Computed values

Calculations on the (100) surface of CsMgBi (P4/nmm) (7.5 Å film) with PET-MAD-S 1.6 (machine-learned potential) yield a surface energy of 0.4 J/m².
With r2SCAN, we obtain for the (110) surface plane of Sc-Zr-Ru-Ag compound ScZrRuAg (P4mm) (9.0 Å film) a surface energy of 1.5 J/m².
Calculations on the (110) surface of Ru2AlSi (P4/mmm) (8.3 Å film) with HSE06 yield a calculated band gap of 0.0 eV.
Calculations on the point defect H_i× in Pb2CdSe2Te (P-3m1) (24-atom cell, from the pure elements) with PBEsol yield a ΔE_f of 1.2 eV.
With r2SCAN, we obtain for Sr3P2 (tristrontium diphosphide) (P-3m1) (remark: doubtful: it relaxed to a cell whose proportions differ from the given one's by over 8%) a volume per atom of 32 Å³/atom.
Calculations on Mg5In4Al (P4/mmm) with MS-PBEl yield a D(E) averaged from about 0.2 eV below to about 0.2 eV above E_F of 0.364 states/eV per atom.
Calculations on the point defect Ga_Al in L21 TiCu2Al (1 in 8) with HSE06 yield a substitution energy of 0.2 eV.
With rSCAN, we obtain for GaAl4PAs4 (Cm) (remark: doubtful: it includes the strain energy of another functional's geometry) a formation energy of -0.6 eV atom⁻¹.
With HSE06, we obtain for In substituting for Nb in palmierite-type Ba3Nb2O8 (R-3m) (1 in 4) a calculated largest E_g near the Fermi energy of 3.043 eV, a calculated energy of the lowest unoccupied state relative to the highest occupied state of 0.690 eV, a total spin magnetic moment of the cell of 2 Bohr magnetons and a maximum spin magnetic moment on a single atom of 0.633 Bohr magnetons.
With HSE06, we obtain for the Pb2SnSTe2(11-20) surface (P3m1) (11.0 Å film) a calculated band gap of 1.1 eV.
Calculations on the (11-20) surface of Li2YO6I (R-3) (10.3 Å film) with r2SCAN yield a conduction band minimum below the vacuum level of 4.9 eV.
With HSE06, we obtain for the In3Se2S2(110) surface (C2/m) (14.8 Å film) a conduction band minimum below the vacuum level of 5.0 eV.
Calculations on KMo2O2Cl7 (C2/c) with PBEsol yield a formation energy of -1.4 eV atom⁻¹.
With r²SCAN+rVV10, we obtain for the (11-20) surface plane of NaN3 (sodium azide) (R-3m) (10.9 Å film) a surface energy of 0.3 J/m².
With PBEsol, we obtain for the Hf-Fe-Pt compound Hf4FePt (P4/mcc) a formation energy of -0.5 eV atom⁻¹.
With r²SCAN+SOC, we obtain for the Ir-Cu-Zn compound Ir2CuZn5 (I4/mmm) (remark: doubtful) a D(E) averaged from about 0.4 eV below to about 0.4 eV above E_F of 0.328 states/eV per atom.
Calculations on the point defect Si_Te× in Mg2SiTe4 (I-42m) (56-atom cell, from the pure elements) with LDA (remark: doubtful: it includes the strain energy of another functional's geometry) yield a ΔE_f of 2.4 eV.
Calculations on the tantalum ruthenium silicide TaRuSi (P21/m) with r2SCAN yield a min. internuclear distance of 2.386 Å.
With r²SCAN+D3(BJ), we obtain for the (010) surface of Cd2HgS2Se (Imm2) (8.4 Å film) a valence band maximum below the vacuum level of 5.8 eV.
Calculations on HoPd2Si2 (I4/mmm) with HSE12 yield a calculated band gap of 0.0 eV.
Calculations on PbSn2S2Se (Cmc21) with rev-vdW-DF2 (remark: doubtful: it includes the strain energy of another functional's geometry) yield a formation energy of -0.5 eV atom⁻¹.
Calculations on half-Heusler MnIrSn with r²SCAN+rVV10 yield a D(E) averaged from about 0.4 eV below to about 0.4 eV above E_F of 0.655 states/eV per atom, a spin polarisation near the Fermi level of -32.10 % and a maximum spin magnetic moment on a single atom of 3.977 Bohr magnetons.
Calculations on the point defect Li_Zn (site 1 of 2) in cadmium zinc selenide Cd2Zn3Se5 (Cm) (1 in 9) with PBEsol yield a calculated largest E_g near the Fermi energy of 0.980 eV and a calculated energy of the lowest unoccupied state relative to the highest occupied state of 0.000 eV.
With r2SCAN, we obtain for the (100) surface plane of Nb-Rh-Co compound Nb2RhCo2 (P4/mbm) (13.5 Å film) a surface energy of 2.9 J/m².